First-principles data

Within LDA, an isolated sheet of GeSn$_2$S$_3$Se$_3$ (Cm) (number of layers: 2) is found to have a hole mass (harmonic mean over directions) of 0.460 m_e.

Within GLLB-SC, PbCdSe$_2$ (R$\bar{3}$m) is found to have a hole mass (harmonic mean over directions) of 0.464 m_e.

Within PBE, an isolated sheet of Ga$_2$SeS (R3m) (number of layers: 2) is found to have a hole mass (harmonic mean over directions) of 3.366 m_e.

Within SCAN, InAlS$_3$ (R3c) is found to have a hole mass (harmonic mean over directions) of 0.694 m_e.

KRbSn2O3 (R-3m) was studied in r²SCAN, where its hole mass (harmonic mean over directions) equals 0.236 m_e.

Sc$_3$InAlN$_5$ (Imm2) was studied in revTPSS, where its hole mass (harmonic mean over directions) equals 0.464 m_e.

Ge$_2$SSe (P2$_1$/m) was studied in LDA, where its hole mass (harmonic mean over directions) equals 0.352 m_e.

Within r2SCAN+rVV10, Sn2PtS3Se3 (Cm) is found to have a hole mass (harmonic mean over directions) of 0.654 m_e.

SrPbS2O8 (Pmc21) was studied in PBE, where its hole mass (harmonic mean over directions) equals 1.843 m_e.

Within r²SCAN, a sheet of BP (P63/mmc) (2 layers) is found to have a hole mass (harmonic mean over directions) of 0.149 m_e.

An isolated sheet of r-boron nitride (R3m) (number of layers: 2) was studied in r2SCAN+rVV10, where its hole mass (harmonic mean over directions) equals 1.449 m_e.

Within PBE+D3(BJ), WMoTe4 (C2/m) (remark: doubtful) is found to have a hole mass (harmonic mean over directions) of 1.431 m_e.

Within r²SCAN, CsKH$_2$F$_4$ (I422) is found to have a hole mass (harmonic mean over directions) of 2.316 m_e.

Within PBE+D3(BJ), an isolated sheet of W$_2$SSe$_3$ (P2$_1$/m) (1L nanosheet) is found to have a hole mass (harmonic mean over directions) of 0.452 m_e.

Within r²SCAN, Al$_5$GaNP$_2$As$_3$ (Cm) is found to have a hole mass (harmonic mean over directions) of 0.307 m_e and an energy of mixing from Ga6NP2As3 and Al6NP2As3 in the Cm structure of 24.12 meV/atom.

In$_2$Ga$_2$AlP$_5$ (Imm2) was studied in LDA, where its hole mass (harmonic mean over directions) equals 0.199 m_e.

BiSb$_3$Se$_4$Te$_2$ (Pm) was studied in r²SCAN, where its hole mass (harmonic mean over directions) equals 0.119 m_e.

Zn$_2$SnGeO$_6$ (Ima2) was studied in r²SCAN, where its hole mass (harmonic mean over directions) equals 2.181 m_e.

Sn$_2$SiHfO$_8$ (Pmmm) was studied in PBEsol, where its hole mass (harmonic mean over directions) equals 1.999 m_e.

Within PBE, Pb$_2$HfTiO$_6$ (I4/m) (remark: doubtful) is found to have a hole mass (harmonic mean over directions) of 0.720 m_e.

Within PBE+D3(BJ), Sb$_2$STe$_2$ (R3m) is found to have a hole mass (harmonic mean over directions) of 0.181 m_e, a shear modulus (Hill average) of 25.29 GPa, a Young's modulus (Hill average) of 63.06 GPa, an elastic constant C11 of 85.45 GPa and an elastic constant C12 of 26.42 GPa.

Within r2SCAN+D3(BJ)-ATM, Al$_3$AsP$_2$ (Cmc2$_1$) is found to have a hole mass (harmonic mean over directions) of 0.422 m_e, a shear modulus (Hill average) of 47.99 GPa, a Young's modulus (Hill average) of 121.7 GPa, a highest zone-centre vibration of the computed cell of 442.8 cm⁻¹ and an energy of mixing from AlP and AlAs in the P63mc structure of 2.037 meV/atom.

SnGe2SiO8 (Imm2) was studied in PBEsol, where its hole mass (harmonic mean over directions) equals 1.311 m_e, its shear modulus (Hill average) equals 123.0 GPa, its Young's modulus (Hill average) equals 313.0 GPa, its Poisson's ratio (Hill average) equals 0.273, its longitudinal speed of sound in a polycrystal equals 8.111 km/s and its transverse speed of sound in a polycrystal equals 4.533 km/s.

KNaTaNbO$_6$ (Pmmm) was studied in PBE (remark: doubtful), where its hole mass (harmonic mean over directions) equals 1.579 m_e.

Na$_7$LiB$_4$O$_{10}$ (P1) was studied in LDA (remark: doubtful), where its hole mass (harmonic mean over directions) equals 6.512 m_e.

Pb6TeSe2S3 (C2/m) was studied in PBEsol (remark: doubtful: the gap is so narrow that the bands may be inverted), where its hole mass (harmonic mean over directions) equals 0.100 m_e.

Within GLLB-SC, WMoSe$_2$Te$_2$ (Pm) is found to have a hole mass (harmonic mean over directions) of 1.205 m_e.

Within PBE+D3(BJ), a sheet of 3R-MoS2 (R3m) (1 layer) is found to have a hole mass (harmonic mean over directions) of 0.579 m_e.

Cu2GaBSe4 (I-4) was studied in LDA, where its hole mass (harmonic mean over directions) equals 0.326 m_e.

MoSeTe (P6$_3$mc) was studied in PBE, where its hole mass (harmonic mean over directions) equals 1.171 m_e.

Within PBE, Pb$_2$MoWO$_8$ (I$\bar{4}$) is found to have a hole mass (harmonic mean over directions) of 1.628 m_e, a shear modulus (Hill average) of 23.84 GPa, a Young's modulus (Hill average) of 63.91 GPa, a highest zone-centre vibration of the computed cell of 891.2 cm⁻¹, a Poisson's ratio (Hill average) of 0.340 and a longitudinal speed of sound in a polycrystal of 3.677 km/s.

CsRbPdCl$_6$ (F$\bar{4}$3m) was studied in LDA (remark: doubtful), where its hole mass (harmonic mean over directions) equals 1.292 m_e.